Computed values

tetragonal TiPt6Zn (#123)
functional: r2SCAN
worst-axis resistivity scaling figure of merit ρ_0 × λ: 11.6 ×10⁻¹⁶ Ω m²

monoclinic Hf2Zr4C3Sb3 (#15)
functional: r2SCAN
worst-axis resistivity scaling figure of merit ρ_0 × λ: 23.3 ×10⁻¹⁶ Ω m²

hexagonal LuPtSn (#189)
functional: r2SCAN
worst-axis resistivity scaling figure of merit ρ_0 × λ: 47.1 ×10⁻¹⁶ Ω m²

rhombohedral La2MgNi16 (#160)
functional: r2SCAN
worst-axis resistivity scaling figure of merit ρ_0 × λ: 20.0 ×10⁻¹⁶ Ω m²
degree of spin polarization of the current: 63 %

tetragonal Mn2Pd3 (#139)
functional: r2SCAN
worst-axis resistivity scaling figure of merit ρ_0 × λ: 24.1 ×10⁻¹⁶ Ω m²

LaRhAl4Si2 (P4/mmm)
functional: r2SCAN
worst-axis resistivity scaling figure of merit ρ_0 × λ: 29.4 ×10⁻¹⁶ Ω m²

monoclinic Ba2Pd6InBi (#12)
functional: r2SCAN
worst-axis resistivity scaling figure of merit ρ_0 × λ: 47.2 ×10⁻¹⁶ Ω m²

tetragonal ScMn2Al (#99)
functional: r2SCAN
worst-axis resistivity scaling figure of merit ρ_0 × λ: 426 ×10⁻¹⁶ Ω m²